Simulation summary

With r2SCAN, we obtain for Ag<sub>2</sub>PtLa<sub>3</sub> [Cmmm] an average Bader volume per La atom of 23.4 Å³, an average Bader volume per Pt atom of 30.6 Å³ and an average Bader volume per Ag atom of 29.0 Å³.